First-principles data

Hf₂SSe₄TeZr [Cm] / optB88-vdW (remark: doubtful: it includes the strain energy of another functional's geometry) / mixing energy relative to Hf₂ZrSSe₅ and Hf₂ZrSTe₅ in the Cm structure 0.965 meV atom⁻¹
BS₄V [I4̄], titanium atom occupying a vanadium lattice site (Ti_V), 1-in-5 replacement / PBEsol (remark: doubtful: the moment doesn't fit the electron count, so bands are partly filled on this k-mesh) / M_tot per cell 0.779 μ_B / maximum local spin moment 0.038 μ_B
CoGeNiSi [Pmc2₁], (010) face, thickness t = 17.4 Å / PBEsol / nearest-neighbor distance averaged over all atoms 2.264 Å / slab thickness d between the centres of the outermost atoms 16.20 Å / closest atom–atom distance 2.192 Å
antimony tribromide (SbBr₃) [C2/m] / SevenNet-0+D3(BJ) (machine-learned potential) / enthalpy of formation -0.87 eV per atom [experiment: SbBr3 (phase not stated): formation enthalpy = -62 kcal/mol (298 K)]
cesium strontium bromide (CsSrBr₃) [Pnma], (001) face, thickness t = 8.1 Å / HSE06@PBE / calculated min. direct gap 5.297 eV
BInSc₃ [R3̄m] / PBEsol / unit cell dimension a 6.561 Å / unit-cell parameter c 8.027 Å
Mg₃Sc [Pm3̄m], (111) face, thickness t = 7.8 Å / PET-MAD-S 1.6 (machine-learned potential) / surface energy γ 0.93 J/m^2
Sb4S3Te3 [Cm], sheet, 2 layers / vdW-DF-C09 (remark: doubtful) / conduction band minimum below the vacuum level 4.32 eV
InNTi₂ MAX phase, carbon atom occupying a nitrogen lattice site (C_N), 25% C substitution / PBE / unit cell dimension a 3.122 Å / unit-cell parameter c 13.99 Å / mean dopant-site bond length (CN = 6) 2.120 Å / change in average atomic volume 1.375 %
magnesium metasilicate (MgSiO₃) [C2/m] / PBE / electron band mass 0.39 m₀
Ga2TeS, sheet / HSE06@PBE (remark: doubtful) / ionization potential 5.90 eV
C₅Si₃Ti₂ [P3m1], neutral silicon vacancy (V_Si) (site 1 of 3), supercell of 30 atoms / PBE0 (remark: doubtful: the moment doesn't fit the electron count, so bands are partly filled on this k-mesh) / calculated occupied-unoccupied gap 0.000 eV / M_tot per cell 0.667 μ_B / maximum local spin moment 0.337 μ_B
Cd₂Cl₃I₅Mg₂, freestanding sheet / PBEsol / mixing enthalpy ΔH_mix with respect to MgCdCl₄ and MgCdI₄ in the same 2D structure 6.549 meV atom⁻¹
NbSi2 [P3212], neutral Si-on-Nb antisite, 27-atom cell / PBEsol / density of states within about 0.4 eV of the Fermi energy 0.327 states/eV per atom
Pt₂S₇SeSn₂ [Cm] / PBE+D3(BJ) / hole effective mass (harmonic mean over directions) 0.583 m₀
yttrium oxychloride (YOCl), freestanding sheet / HSE06@PBE / ionization potential 8.46 eV